Computed values

Task: estimate the r2SCAN, contact part result for MgFeGe2O6 [C2/c].
Answer: Bhf at Fe (Fermi contact term) 26.5 T